First-principles data

With PBE0-D3(BJ) on r²SCAN+rVV10 geometries, we obtain for the reaction Si-O + HBr → Si-Br + H-O of one molecule with one Si-O bond in porous OSG low-k dielectric (SiCOH) with Si:CH3 = 3:2 (represented by Si27C18O45H54) (attack at the Si of one SiO3C1 unit, 1.64 Å bond picked for low saddle-point energy, leaving O shared by 2 Si with a bridging angle of 128°) (remark: the glass is a bond-switching model) a theoretical gap of the cell at Γ (before the molecule comes) of 7.82 eV, a theoretical gap of the cell at Γ (with the molecule beside it, before it reacts) of 7.54 eV, a theoretical gap of the cell at Γ (at the transition state) of 6.40 eV and a theoretical gap of the cell at Γ (in the product) of 7.38 eV.